First-principles data

a-In–Ga–Zn–O with cation ratio In:Ga:Zn = 2:1:1, O atom (bonded to 1 In, 1 Ga and 1 Zn; 2.69 Å from the defect) at interstitial H (charge +1; as a hydroxyl; nearest metals Zn at 2.4 Å, In at 2.6 Å, Zn at 2.6 Å, Ga at 2.7 Å and In at 2.8 Å) | r2SCAN (remark: not checked against measurements; a learned potential made the glass; includes a lasting rearrangement of the glass; without the cell's charged background, about 0.2 eV higher per unit of positive charge; with the core hole its sign may differ) | initial-state O 1s binding-energy shift (relative to its element's mean in the defect-free film) -0.14 eV | initial-state O 1s binding-energy shift (relative to the same atom without the defect) -0.29 eV
a-InGaZnO₄ obtained at a quenching rate of 3 K ps⁻¹, O atom (bonded to 1 Ga and 3 Zn; 3.89 Å from the defect) at an O vacancy (charge +2; the missing O was bonded to 2 In and 1 Zn; nearest metals In at 2.2 Å, Zn at 2.5 Å, Ga at 2.9 Å, In at 3.4 Å and Zn at 3.5 Å) | r2SCAN (remark: not checked against measurements; a learned potential made the glass; without the cell's charged background, about 0.2 eV higher per unit of positive charge; with the core hole its sign may differ) | initial-state O 1s binding-energy shift (relative to its element's mean in the defect-free film) 0.33 eV | initial-state O 1s binding-energy shift (relative to the same atom without the defect) 0.03 eV